Relaxed structures from a DFT study of interstitial H near the interface of amorphous La2O3 on amorphous HfO2

They can include metastable forms and reference structures, such as a clean host or a free molecule. Learned potentials proposed many of the starting structures, and made any amorphous part.

A periodic cell (HHf80La72O268, charge +1), relaxed in HSE06:
421
Lattice="11 11 0 -11 11 0 0 0 24.8596" pbc="T T T"
La -9.025 9.16 0.109
La 1.987 9.186 0.126
La 1.203 4.686 0.297
O 4.439 6.152 0.311
O -2.709 13.17 0.347
La 1.196 15.678 0.297
O 4.441 17.161 0.31
Hf -1.323 7.135 0.358
O 8.3 13.186 0.375
Hf -1.334 18.114 0.358
O 0.584 7.407 0.879
La -3.407 10.547 0.886
La 7.605 10.529 0.922
O -10.265 10.837 0.878
O 0.724 10.852 0.885
O 0.586 18.37 0.87
La -6.602 12.939 1.089
La 4.4 12.935 1.115
O -2.154 8.533 1.448
O 0.327 3.025 1.491
La -3.389 4.368 1.466
O 0.317 14.019 1.497
La -3.399 15.341 1.48
O -2.133 19.51 1.475
O -5.088 8.597 1.569
O 5.918 8.576 1.592
O -1.479 5.638 1.719
O -1.488 16.618 1.724
O -8.108 8.55 2.058
O 2.898 8.574 2.073
O -4.968 11.603 2.252
O 6.039 11.588 2.283
O -7.196 14.762 2.385
O 3.772 14.769 2.39
La 4.033 16.967 2.832
La 4.05 5.961 2.852
O -4.618 5.722 3.046
La -10.214 11.774 2.977
La 0.783 11.788 2.983
O -7.729 11.811 3.137
O -4.609 16.704 3.057
La -6.43 9.773 3.206
La 4.58 9.768 3.239
O 3.277 11.823 3.158
La 0.818 7.955 3.339
La 0.788 18.949 3.309
La -3.291 7.712 3.413
O 9.52 11.181 3.447
La -3.291 18.682 3.437
O -2.838 3.495 3.541
O -1.47 11.19 3.462
O -2.836 14.466 3.546
La -0.355 4.268 3.671
O 1.595 5.857 3.722
La -0.373 15.263 3.679
O 1.592 16.875 3.745
La -3.419 12.236 4.008
La 7.596 12.27 4.002
O 1.015 2.578 4.514
O -1.256 7.857 4.461
O 6.589 9.344 4.524
O -4.408 9.387 4.494
O -9.898 9.986 4.464
O 1.112 10.006 4.477
O 0.999 13.584 4.537
La -7.502 13.743 4.53
La 3.477 13.757 4.543
O -1.252 18.836 4.491
O 4.282 4.928 5.037
O -7.131 8.245 5.014
O 3.869 8.196 5.01
O 4.278 15.947 5.021
La -4.413 4.543 5.23
O -5.204 13.25 5.271
O 5.789 13.285 5.266
La -4.406 15.509 5.275
La -1.111 10.075 5.671
La 9.879 10.061 5.666
O -0.925 4.374 5.849
O -3.68 6.667 5.8
O -3.672 17.641 5.83
O -0.932 15.373 5.856
La -8.322 10.458 6.204
La 2.658 10.467 6.224
O 8.43 11.85 6.174
O -2.559 11.869 6.193
La 2.609 6.391 6.331
La 2.612 17.403 6.311
O 0.674 7.61 6.529
La 5.677 8.225 6.535
La -5.314 8.267 6.513
La -1.402 6.553 6.609
O 0.677 18.587 6.591
O -8.148 12.93 6.734
La -1.4 17.543 6.652
O 2.835 12.939 6.757
La 0.528 2.629 6.876
La 0.494 13.649 6.901
O 5.073 10.449 7.122
O -5.898 10.488 7.125
O -10.412 10.869 7.133
O 0.585 10.863 7.169
La 6.546 12.226 7.386
La -4.424 12.25 7.415
O 1.686 4.532 7.638
O -1.86 8.814 7.639
O 1.696 15.539 7.64
O -1.846 19.796 7.678
O 3.028 8.739 7.827
O -7.932 8.771 7.829
O 4.303 5.855 7.898
O -4.561 14.575 7.888
O 4.308 16.857 7.875
O 6.452 14.517 7.988
La 3.937 14.517 8.239
La -7.104 14.513 8.251
La 0.633 8.853 8.511
La 0.662 19.911 8.516
O -1.449 5.977 8.919
O -1.429 16.787 8.936
O -5.11 8.141 9.082
O 5.918 8.134 9.122
O 0.463 2.385 9.278
O 0.298 13.437 9.335
La -6.616 10.036 9.368
La 4.323 9.965 9.362
O 7.396 11.279 9.504
O 4.413 12.357 9.546
La -3.392 15.767 9.545
La -3.305 4.772 9.574
La -2.955 8.903 9.648
O -3.633 11.185 9.582
O -6.495 12.425 9.552
La 8.036 9.039 9.663
La 0.648 16.001 9.832
La 0.555 4.922 9.873
La 4.007 17.716 9.925
La 3.954 6.62 9.982
O 1.684 7.07 9.973
O 2.059 10.34 10.001
O -8.883 10.359 10.009
O 1.719 18.126 9.977
La -1.37 11.937 10.244
La 9.693 12.037 10.185
O 2.836 4.042 10.345
O 2.848 14.976 10.305
O -0.788 9.598 10.39
O -0.749 20.666 10.364
O -1.889 3.358 10.539
La -8.881 12.48 10.65
La 2.074 12.483 10.576
O -2.532 13.982 10.584
O 5.824 15.059 11.133
O -5.224 15.164 11.094
La -4.8 12.824 11.275
La 6.056 12.752 11.297
O 3.903 8.58 11.535
O -7.081 8.619 11.553
La 1.314 8.8 11.716
La 1.318 19.861 11.732
O -3.116 5.783 11.822
O -2.991 16.634 11.961
O 8.307 12.164 12.109
O 0.051 1.412 12.173
O -3.477 9.323 12.229
O 0.008 12.456 12.175
O 4.375 5.925 12.35
O 7.618 9.472 12.303
O 3.736 12.63 12.329
O 0.901 15.658 12.338
O 4.397 16.918 12.274
O -0.228 18.144 12.332
O 0.912 4.668 12.4
O -0.222 7.104 12.362
O -2.605 12.031 12.415
O -7.229 12.666 12.354
La 3.112 3.932 12.738
La 3.135 14.93 12.669
Hf -4.702 5.103 12.829
La -1.599 14.291 12.843
Hf -4.716 16.103 12.821
La -1.476 3.28 12.862
La -2.337 7.538 13.093
La -2.336 18.628 13.112
O 1.867 10.595 13.233
O -9.067 10.686 13.228
Hf -6.771 7.709 13.301
Hf 4.233 7.744 13.319
O -3.959 14.206 13.317
O 7.14 14.287 13.355
O 2.241 7.459 13.534
O 2.237 18.452 13.519
Hf -3.238 10.676 13.617
Hf 7.95 10.951 13.581
O -5.109 11.666 13.592
O 5.983 11.779 13.556
O -4.798 7.134 13.674
O 6.248 7.136 13.66
Hf 0.743 17.152 13.734
Hf 0.747 6.16 13.801
Hf -7.263 11.372 13.967
Hf 3.617 11.44 14.001
Hf 0.261 11.572 13.979
Hf 0.298 0.598 14.063
O 9.8 9.919 14.086
O -1.254 10.002 14.113
O -6.635 9.458 14.398
O 4.307 9.514 14.396
O 1.72 12.998 14.42
O -1.483 1.556 14.529
O -5.807 15.363 14.491
O 5.147 15.36 14.474
O 1.294 2.246 14.609
O -0.443 4.59 14.713
O -0.442 15.643 14.668
O -0.883 13.047 14.846
O 2.306 15.899 14.79
O 2.36 5.006 14.865
O -3.106 5.847 14.873
O -0.68 7.29 15.015
O -6.906 13.003 15.043
Hf -4.845 13.309 14.954
Hf 6.253 13.412 14.959
O -3.077 16.788 14.986
O -0.649 18.327 15.008
O 4.248 12.932 15.134
O 4.45 7.091 15.447
O -3.382 8.993 15.369
H -3.212 15.272 15.404
O -6.594 7.085 15.468
O 7.645 8.916 15.451
O -3.334 11.803 15.562
Hf 1.009 14.407 15.627
Hf -4.511 7.092 15.748
Hf 6.521 7.103 15.748
O 7.449 11.707 15.652
Hf 1.081 3.679 15.934
O -8.259 10.863 15.919
O -3.181 14.405 15.895
O 2.722 10.87 15.982
O -3.025 3.237 16.07
Hf 4.077 4.866 16.113
Hf -1.28 8.974 16.061
O 10.971 10.99 16.144
Hf 3.996 15.798 16.11
Hf -1.261 20.039 16.06
Hf -1.578 5.549 16.159
O -0.023 10.938 16.159
Hf -1.379 16.697 16.21
Hf -7.066 9.103 16.39
Hf 3.942 9.121 16.409
O -5.791 11.167 16.433
O 5.118 10.983 16.595
Hf 9.218 12.466 16.646
Hf -1.566 12.397 16.744
O 2.731 14.335 16.762
O 2.857 3.423 16.865
O 0.407 5.669 16.882
O -5.595 14.004 16.877
O 5.356 14.075 16.918
O 0.498 16.727 16.893
Hf -4.16 10.289 17.008
O -2.29 7.269 17.058
Hf 6.827 10.209 17.058
O -2.169 18.323 17.125
O -0.337 2.882 17.158
O -5.096 5.586 17.179
O 2.225 8.366 17.182
O 5.744 8.411 17.224
O -5.238 8.504 17.16
Hf -7.245 12.536 17.179
Hf 3.756 12.514 17.197
O -0.229 13.942 17.194
O -5.101 16.566 17.188
O 2.258 19.381 17.226
O -2.185 10.413 17.441
O 8.821 10.459 17.444
O 3.337 6.04 17.619
Hf 1.451 10.317 17.588
Hf -9.548 10.363 17.556
O 3.352 16.99 17.632
O -0.156 8.934 17.747
O -0.135 20.005 17.747
Hf -3.947 14.742 17.873
Hf 7.075 14.673 17.854
O -2.271 15.94 17.948
O -2.278 4.918 17.999
O 1.867 12.324 18.107
O -9.166 12.372 18.051
O -3.051 12.937 18.093
O -7.464 10.355 18.228
O 7.896 12.83 18.216
Hf 1.43 6.6 18.304
O 3.471 10.248 18.324
Hf 1.474 17.593 18.344
O 1.416 4.52 19.012
Hf -6.163 6.23 18.966
Hf 4.806 6.278 18.968
O -4.724 10.316 18.961
O 6.258 10.275 19.013
O -0.873 12.044 18.968
O -6.377 12.696 19.147
Hf 0.64 13.673 19.127
O 1.464 15.542 19.052
O -0.876 1.047 19.175
Hf 0.562 2.639 19.169
Hf -2.11 6.514 19.207
O 4.62 12.665 19.166
Hf -2.107 17.533 19.205
O -2.503 8.493 19.275
O 8.498 8.506 19.299
Hf -1.138 9.998 19.339
Hf 9.874 10.012 19.356
O -4.154 6.518 19.602
O -10.038 10.301 19.583
O 0.914 10.291 19.605
O -4.156 17.525 19.593
O -0.141 6.946 19.654
O -0.136 17.962 19.664
O 4.468 4.564 19.819
O -3.965 14.441 19.838
Hf -6.504 10.799 19.935
O 7.027 14.425 19.86
O 4.463 15.547 19.852
Hf 4.477 10.77 19.962
O 2.733 6.64 20.073
O -6.209 7.942 20.068
O 4.793 7.927 20.138
Hf -4.315 8.615 20.144
O 2.762 17.635 20.108
Hf 6.692 8.616 20.191
O -1.065 3.316 20.31
Hf -2.538 12.878 20.318
O -1.019 14.274 20.282
Hf 8.445 12.857 20.357
O 1.721 2.622 20.837
Hf 2.434 4.682 20.821
O -2.457 10.801 20.778
O 8.49 10.752 20.815
Hf 5.274 13.833 20.8
Hf -5.736 13.852 20.792
O 1.749 13.628 20.855
Hf 2.455 15.674 20.865
O 3.16 9.644 21.193
O -7.804 9.657 21.17
O -1.934 5.862 21.294
O -0.657 9.106 21.27
O -1.929 16.848 21.288
O -0.632 20.13 21.274
O 5.748 9.948 21.435
O -5.22 9.976 21.39
O 0.653 5.212 21.517
Hf -9.741 9.946 21.486
Hf 1.232 9.936 21.507
O 0.658 16.218 21.52
O -6.854 12.065 21.648
O -4.262 12.703 21.597
O 6.725 12.688 21.649
O 4.136 12.047 21.679
O -3.445 7.943 21.801
O 7.584 7.93 21.837
Hf -7.37 7.638 21.853
Hf 3.623 7.648 21.88
Hf -0.171 18.026 21.95
Hf -0.18 7.021 21.952
O -7.262 14.509 22.02
O 3.76 14.496 22.052
Hf -0.883 4.036 22.275
Hf -0.873 15.036 22.261
O -4.868 15.235 22.306
O 6.137 15.239 22.328
O -1.896 2.197 22.417
O -1.903 13.204 22.371
O 1.561 19.115 22.425
Hf -3.633 5.945 22.524
O 1.541 8.112 22.452
Hf -2.426 9.566 22.528
Hf -3.626 16.936 22.53
O 3.007 5.84 22.585
Hf 8.59 9.567 22.556
O 3.007 16.839 22.612
O -5.61 6.681 22.699
O 5.399 6.674 22.721
O -9.892 11.447 22.688
O 1.104 11.442 22.705
Hf -8.507 13.019 22.813
Hf 2.503 13.007 22.825
Hf -5.999 10.704 23.113
Hf 5.011 10.708 23.148
O 0.652 3.125 23.37
O -2.587 4.394 23.432
O -1.316 8.07 23.376
O 0.648 14.124 23.369
O -2.585 15.383 23.421
O -1.271 19.084 23.391
Hf -3.725 13.566 23.477
Hf 7.276 13.567 23.506
Hf 4.522 4.767 23.625
Hf 4.526 15.76 23.638
O -0.379 5.75 23.672
O -6.883 8.818 23.655
O 4.122 8.809 23.674
O -0.39 16.74 23.665
O -4.302 9.435 23.83
O 6.708 9.429 23.86
O -1.919 10.738 23.954
O 9.082 10.738 23.99
O -7.615 11.588 24.117
O 3.385 11.576 24.15
O -4.929 11.983 24.17
O 6.078 11.981 24.215
O 3.083 3.393 24.373
O 3.082 14.385 24.388
O -3.579 6.618 24.467
O -3.559 17.614 24.475
La -0.51 1.433 24.579
La -0.511 12.429 24.573
Hf -5.309 7.745 24.657
Hf 5.701 7.736 24.673
O -5.125 14.623 24.767
O 5.872 14.622 24.792

A periodic cell (HHf80La72O268, net moment 1 μB), relaxed in HSE06:
421
Lattice="11 11 0 -11 11 0 0 0 24.8596" pbc="T T T"
La -9.024 9.163 0.118
La 1.972 9.177 0.104
La 1.184 4.681 0.309
O 4.433 6.158 0.304
Hf -1.337 7.12 0.348
La 1.198 15.679 0.294
O 4.432 17.157 0.302
O -2.715 13.18 0.369
O 8.291 13.179 0.365
Hf -1.331 18.12 0.354
O 0.575 7.398 0.864
La -3.412 10.53 0.903
La 7.588 10.537 0.902
O -10.271 10.835 0.881
O 0.73 10.852 0.877
O 0.581 18.381 0.88
La -6.607 12.933 1.102
La 4.396 12.937 1.098
O -2.153 19.519 1.449
O 0.321 3.008 1.499
La -3.393 4.348 1.479
O -2.155 8.509 1.459
O 0.32 14.023 1.495
La -3.41 15.358 1.481
O -5.095 8.585 1.572
O 5.909 8.59 1.569
O -1.474 5.61 1.7
O -1.5 16.628 1.72
O -8.107 8.554 2.07
O 2.886 8.573 2.054
O -4.968 11.589 2.271
O 6.028 11.6 2.267
O -7.191 14.758 2.394
O 3.783 14.766 2.383
La 4.032 5.961 2.847
La 4.041 16.96 2.837
La 0.779 0.777 2.982
La 0.787 11.778 2.979
O -4.613 5.712 3.05
O -7.729 11.816 3.131
O -4.621 16.717 3.054
La -6.43 9.771 3.229
La 4.571 9.768 3.213
O 3.274 11.814 3.154
La 0.796 7.944 3.312
La 0.812 18.951 3.34
La -3.298 7.697 3.432
O -1.474 11.187 3.447
La -3.29 18.697 3.414
O -2.839 3.477 3.549
O 9.525 11.188 3.46
O -2.838 14.489 3.551
La -0.362 4.251 3.684
O 1.582 5.847 3.671
La -0.364 15.257 3.678
O 1.593 16.86 3.739
La 7.582 12.24 4.015
La -3.409 12.26 3.997
O 1.012 2.572 4.534
O -1.255 7.848 4.47
O -4.423 9.355 4.51
O 6.614 9.391 4.493
O -9.898 10.002 4.477
O 1.105 9.989 4.46
O 1.015 13.575 4.527
La -7.512 13.738 4.541
La 3.499 13.75 4.54
O -1.256 18.85 4.462
O 4.267 4.935 5.038
O -7.154 8.24 5.035
O 3.898 8.198 4.988
O 4.284 15.947 5.023
La -4.405 4.526 5.257
O -5.208 13.266 5.257
O 5.8 13.28 5.271
La -4.423 15.528 5.266
La -1.117 10.067 5.67
La 9.88 10.065 5.688
O -3.675 6.654 5.819
O -3.669 17.656 5.806
O -0.914 4.368 5.863
O -0.909 15.371 5.857
La -8.35 10.424 6.234
La 2.663 10.472 6.198
O -2.581 11.844 6.167
O 8.441 11.859 6.189
La 2.61 17.387 6.328
La 2.646 6.415 6.356
O 0.687 7.587 6.549
La -5.323 8.236 6.545
La 5.715 8.283 6.509
O 0.685 18.631 6.53
La -1.387 6.546 6.628
La -1.385 17.556 6.61
O -8.149 12.92 6.744
O 2.857 12.948 6.741
La 0.538 2.63 6.91
La 0.547 13.642 6.9
O -5.935 10.458 7.127
O 5.067 10.499 7.091
O 0.587 10.862 7.146
O -10.429 10.846 7.174
La -4.451 12.229 7.392
La 6.576 12.241 7.422
O 1.721 4.527 7.655
O -1.853 8.808 7.659
O 1.705 15.541 7.652
O -1.878 19.788 7.678
O 3.034 8.764 7.789
O 4.325 5.843 7.912
O -7.962 8.724 7.866
O -4.532 14.546 7.913
O 4.315 16.864 7.888
O 6.457 14.537 7.972
La -7.092 14.504 8.267
La 3.923 14.517 8.278
La 0.654 8.867 8.518
La 0.628 19.845 8.543
O -1.36 5.917 8.914
O -1.376 16.915 8.891
O 5.881 8.206 9.027
O -5.092 8.178 9.096
O 0.477 2.386 9.324
La 4.346 10.007 9.333
O 0.491 13.38 9.317
La -6.664 9.996 9.373
O 7.414 11.239 9.534
O -3.556 11.291 9.51
La -3.284 15.77 9.503
La -3.28 4.796 9.576
O -6.522 12.382 9.568
O 4.463 12.389 9.569
La 8.026 8.903 9.709
La -2.948 9.01 9.662
La 0.626 4.96 9.879
La 0.572 15.92 9.894
La 4.042 6.663 9.982
O 1.75 7.106 9.995
O -8.931 10.346 10.027
O 2.097 10.339 10.014
La 3.951 17.671 9.957
O 1.68 18.101 10.018
La -1.281 12.013 10.206
La 9.686 11.972 10.195
O 2.914 4.05 10.364
O -0.753 9.641 10.36
O 2.883 15.061 10.358
O -0.781 20.608 10.395
O -1.979 3.292 10.554
O -1.898 14.37 10.566
La -8.886 12.461 10.702
La 2.139 12.452 10.697
O -5.034 15.101 11.142
O 5.88 15.097 11.134
La -4.866 12.791 11.31
La 6.136 12.795 11.301
O -3.53 17.419 11.395
O -7.09 8.604 11.556
O 3.946 8.598 11.558
La 1.345 8.845 11.744
O -3.123 5.908 11.768
La 1.308 19.857 11.761
O -2.651 12.175 12.142
O 8.348 12.181 12.148
H -2.55 16.383 12.144
O 0.079 1.352 12.204
O 0.097 12.33 12.205
O 4.457 5.911 12.326
O -3.341 9.529 12.318
O 4.425 16.922 12.31
O 0.933 4.665 12.388
O -0.201 7.135 12.354
O 7.629 9.561 12.351
O -7.165 12.678 12.371
O 3.833 12.682 12.377
O 0.917 15.664 12.396
O -0.245 18.136 12.37
La 3.161 3.959 12.746
La 3.149 14.965 12.734
Hf -4.639 5.153 12.819
Hf -4.602 16.182 12.819
La -1.41 3.237 12.856
La -1.379 14.215 12.899
La -2.324 7.665 13.095
La -2.337 18.732 13.119
O -8.978 10.717 13.23
O 2.035 10.704 13.229
Hf -6.769 7.716 13.313
Hf 4.254 7.719 13.323
O -3.801 14.322 13.36
O 7.195 14.321 13.357
O 2.25 7.461 13.537
O 2.226 18.463 13.537
Hf -2.968 10.961 13.626
Hf 8.024 10.993 13.645
O -4.982 11.772 13.587
O 6.013 11.791 13.599
O -4.772 7.197 13.665
O 6.24 7.203 13.705
Hf 0.739 6.168 13.789
Hf 0.718 17.168 13.79
Hf -7.149 11.39 13.993
Hf 3.857 11.388 13.996
Hf 0.394 0.584 14.118
O -1.14 9.874 14.122
O 9.847 9.882 14.121
Hf 0.403 11.556 14.122
O -6.607 9.453 14.415
O 4.405 9.454 14.42
O -5.781 15.406 14.438
O -1.429 1.522 14.546
O -1.429 12.49 14.549
O 5.202 15.38 14.468
O 1.335 2.267 14.613
O 1.314 13.262 14.615
O -0.415 4.57 14.704
O -0.412 15.571 14.72
O -3.103 5.853 14.847
O -3.095 16.855 14.835
O 2.386 5.02 14.859
O 2.376 16.02 14.863
O -0.683 7.242 15.02
Hf -4.709 13.463 14.951
Hf 6.275 13.472 14.96
O -0.682 18.253 15.04
O -6.796 12.998 15.075
O 4.191 12.987 15.091
O -3.348 8.96 15.442
O -6.554 7.063 15.462
O 4.452 7.068 15.478
O 7.656 8.967 15.453
Hf -4.459 7.124 15.736
O -3.524 11.764 15.665
O 7.477 11.772 15.674
Hf 6.554 7.125 15.762
Hf 1.122 3.705 15.944
O -8.279 10.885 15.916
O 2.719 10.873 15.915
Hf 1.118 14.699 15.948
O -2.949 3.307 16.066
Hf 4.122 4.893 16.102
Hf -1.594 5.472 16.141
Hf -1.277 8.935 16.067
O -2.943 14.298 16.062
Hf 4.106 15.896 16.109
Hf -1.593 16.481 16.145
Hf -1.275 19.95 16.076
O -0.015 10.999 16.186
O 10.98 11 16.18
Hf -7.058 9.111 16.408
Hf 3.948 9.107 16.412
O -5.883 11.016 16.499
O 5.118 11.014 16.504
Hf -1.724 12.44 16.664
Hf 9.273 12.453 16.668
O 2.903 3.43 16.851
O 0.411 5.653 16.883
O -5.55 14.045 16.859
O 5.446 14.035 16.874
O 2.897 14.43 16.86
O 0.403 16.655 16.896
Hf -4.171 10.251 17.035
Hf 6.83 10.256 17.044
O -2.276 7.211 17.062
O -2.296 18.212 17.064
O -0.305 2.893 17.156
O -5.077 5.582 17.191
O 2.229 8.373 17.188
O -5.252 8.451 17.203
O 5.753 8.454 17.22
Hf -7.23 12.533 17.167
Hf 3.768 12.529 17.174
O -0.308 13.886 17.16
O -5.07 16.579 17.194
O 2.222 19.38 17.18
O -2.174 10.438 17.429
O 8.828 10.446 17.437
O 3.349 6.027 17.629
Hf -9.552 10.35 17.561
Hf 1.449 10.343 17.56
O 3.344 17.042 17.634
O -0.151 8.946 17.746
O -0.152 19.95 17.753
Hf -3.883 14.66 17.857
Hf 7.111 14.669 17.861
O -2.246 4.897 18.029
O -2.249 15.896 18.029
O -9.143 12.375 18.051
O 1.855 12.371 18.053
O -3.095 12.818 18.206
O 7.906 12.827 18.21
Hf 1.437 6.588 18.3
O -7.516 10.304 18.272
O 3.486 10.306 18.274
Hf 1.432 17.592 18.306
O 1.428 4.508 19.009
Hf -6.163 6.25 18.964
Hf 4.833 6.247 18.966
O -4.752 10.299 18.986
O 6.252 10.305 18.994
O 1.426 15.509 19.014
O -0.881 1.049 19.124
O -0.883 12.045 19.128
O -6.373 12.684 19.138
O 4.624 12.684 19.145
Hf 0.578 2.63 19.163
Hf -2.108 6.524 19.186
O -2.522 8.504 19.243
O 8.48 8.505 19.247
Hf 0.576 13.627 19.163
Hf -2.112 17.523 19.192
Hf -1.145 10.007 19.333
Hf 9.856 10.011 19.338
O -4.151 6.519 19.619
O -0.139 6.946 19.646
O -10.069 10.305 19.581
O 0.93 10.299 19.577
O -4.152 17.518 19.624
O -0.143 17.946 19.652
O 4.457 4.555 19.839
O 4.457 15.557 19.838
Hf -6.526 10.788 19.942
Hf 4.474 10.788 19.945
O -3.966 14.421 19.862
O 7.034 14.426 19.865
O 2.724 6.634 20.081
O -6.213 7.927 20.097
O 4.787 7.927 20.096
O 2.718 17.637 20.089
Hf -4.315 8.62 20.161
Hf 6.684 8.619 20.162
O -1.055 3.295 20.312
O -1.057 14.293 20.313
Hf -2.557 12.853 20.353
Hf 8.445 12.857 20.353
O 1.721 2.614 20.842
Hf 2.438 4.673 20.826
O -2.51 10.75 20.797
O 8.494 10.754 20.801
O 1.722 13.612 20.842
Hf -5.732 13.842 20.791
Hf 5.268 13.843 20.79
Hf 2.436 15.673 20.827
O -7.837 9.643 21.162
O 3.161 9.643 21.16
O -1.931 5.861 21.29
O -0.653 9.108 21.255
O -1.931 16.859 21.292
O -0.65 20.109 21.258
O -5.259 9.955 21.407
O 5.74 9.952 21.409
O 0.65 5.205 21.511
Hf -9.764 9.939 21.485
Hf 1.233 9.937 21.482
O 0.649 16.204 21.515
O -4.284 12.686 21.64
O 6.716 12.686 21.639
O -6.872 12.054 21.652
O 4.129 12.053 21.657
O -3.432 7.942 21.811
O 7.57 7.941 21.812
Hf -0.178 7.015 21.94
Hf -7.385 7.64 21.853
Hf 3.617 7.642 21.851
Hf -0.178 18.016 21.942
O -7.265 14.497 22.029
O 3.736 14.498 22.027
Hf -0.885 4.033 22.271
Hf -0.888 15.032 22.271
O -4.881 15.237 22.313
O 6.122 15.236 22.315
O -1.904 2.192 22.413
O 1.544 8.114 22.43
O -1.905 13.19 22.414
O 1.544 19.115 22.436
Hf -3.638 5.941 22.508
Hf -2.419 9.561 22.543
Hf 8.582 9.559 22.544
Hf -3.64 16.94 22.51
O 3.002 5.837 22.583
O 3 16.836 22.59
O -5.614 6.68 22.7
O 5.386 6.682 22.701
O -9.902 11.439 22.69
O 1.101 11.434 22.691
Hf -8.512 13.013 22.818
Hf 2.489 13.009 22.815
Hf -5.999 10.71 23.124
Hf 5.003 10.709 23.127
O 0.644 3.119 23.373
O -2.599 4.391 23.416
O -1.288 8.074 23.376
O 0.645 14.118 23.37
O -2.6 15.389 23.417
O -1.286 19.074 23.38
Hf -3.736 13.566 23.499
Hf 7.268 13.567 23.496
Hf 4.511 4.764 23.625
Hf 4.515 15.763 23.622
O -0.384 5.739 23.665
O -6.888 8.817 23.656
O 4.112 8.818 23.654
O -0.386 16.739 23.669
O -4.302 9.432 23.837
O 6.698 9.435 23.837
O -1.92 10.728 23.98
O 9.079 10.731 23.979
O -7.622 11.586 24.125
O 3.38 11.583 24.13
O -4.934 11.978 24.202
O 6.067 11.981 24.202
O 3.074 3.394 24.381
O 3.079 14.388 24.376
O -3.575 6.62 24.453
O -3.577 17.619 24.455
La -0.515 1.424 24.577
La -0.523 12.431 24.578
Hf -5.311 7.74 24.654
Hf 5.688 7.74 24.652
O -5.135 14.624 24.776
O 5.867 14.625 24.781
